{"formula": "InS", "case": "two-dimensional crystal, uniaxial ε = +2.4% along the shortest lattice translation", "xc": "PBE+D3(BJ)+SOC", "energy relative to the unstrained cell [meV/atom]": 3.031, "uniaxial stress, positive in tension [N/m]": 1.193}
{"formula": "TaSi5C6", "sg": "P3m1", "case": "+3% biaxial (0001) strain at constant perpendicular cell length", "xc": "DFT-PBE", "remark": "doubtful", "energy relative to the unstrained cell [meV/atom]": 30.30}
{"formula": "Ba2ZrTiO6", "sg": "P4/mmm", "case": "under biaxial strain of -1.6% in the (100) plane", "xc": "DFT-PBEsol", "energy relative to the unstrained cell [meV/atom]": 8.023, "mean in-plane stress, positive in tension [GPa]": -5.931}
{"formula": "hcp Al", "case": "+3% shear, axes [1-100] and [11-20]", "xc": "DFT (LDA)", "energy relative to the unstrained cell [meV/atom]": 0.939, "shear stress [GPa]": 0.965}
{"formula": "MgZn3O4", "sg": "P3m1", "case": "uniaxial [0001] strain of +1.5%", "xc": "rigid-ion Morse (force field)", "energy relative to the unstrained cell [meV/atom]": 0.748, "uniaxial stress, positive in tension [GPa]": 1.425}
{"formula": "AlH3", "sg": "Pnnm", "case": "uniaxial [100] strain of +1%", "xc": "vdW-DF", "energy relative to the unstrained cell [meV/atom]": 0.231, "uniaxial stress, positive in tension [GPa]": 0.722}
{"formula": "Ba2TiNbS6", "sg": "P-3m1", "case": "uniaxial [1-100] strain of -2.4%", "xc": "DFT-PBEsol", "energy relative to the unstrained cell [meV/atom]": 3.435, "uniaxial stress, positive in tension [GPa]": -1.973}
{"formula": "NbSeTe", "case": "two-dimensional crystal, +2% equibiaxial in-plane strain", "xc": "MACE-MPA-0 (machine-learned potential)", "energy relative to the unstrained cell [meV/atom]": 8.548, "mean in-plane stress, positive in tension [N/m]": 1.790}
{"formula": "WMoS4", "case": "two-dimensional crystal, +1% equibiaxial in-plane strain", "xc": "PET-OMAD-S (machine-learned potential)", "energy relative to the unstrained cell [meV/atom]": 3.065, "mean in-plane stress, positive in tension [N/m]": 1.696}
{"formula": "Pb4SSeTe2", "sg": "C2/m", "case": "uniaxial [100] strain of -1.5%", "xc": "PET-OMat-S (machine-learned potential)", "energy relative to the unstrained cell [meV/atom]": 0.820, "uniaxial stress, positive in tension [GPa]": -0.497}
{"formula": "WSeTe", "sg": "P-3m1", "case": "+1% biaxial strain in the (0001) plane", "xc": "SevenNet-0+D3(BJ) (machine-learned potential)", "energy relative to the unstrained cell [meV/atom]": 2.232, "mean in-plane stress, positive in tension [GPa]": 1.581}
{"formula": "WMoPt2", "sg": "Pm", "case": "+4.5% uniaxial strain along [001], other dimensions held", "xc": "PET-MAD-S 1.6 (machine-learned potential)", "energy relative to the unstrained cell [meV/atom]": 35.95, "uniaxial stress, positive in tension [GPa]": 15.71}
{"formula": "cubic antiperovskite Ca3SnO", "case": "+1.2% shear, axes [001] and [110]", "xc": "DFT-PBEsol", "energy relative to the unstrained cell [meV/atom]": 0.533, "shear stress [GPa]": 0.651}
{"formula": "Sc2AlGaO6", "sg": "R3", "case": "under biaxial strain of -1.2% in the (0001) plane", "xc": "DFT-PBEsol", "energy relative to the unstrained cell [meV/atom]": 4.324, "mean in-plane stress, positive in tension [GPa]": -5.379}
{"formula": "Ge4Si", "sg": "Imma", "case": "-3% biaxial (010) strain at constant perpendicular cell length", "xc": "Tersoff (force field)", "energy relative to the unstrained cell [meV/atom]": 26.83, "mean in-plane stress, positive in tension [GPa]": -6.935}
{"formula": "SiGe", "sg": "P-6m2", "case": "under biaxial strain of +2.4% in the (10-10) plane", "xc": "DFT-PBE", "energy relative to the unstrained cell [meV/atom]": 12.92, "mean in-plane stress, positive in tension [GPa]": 3.734}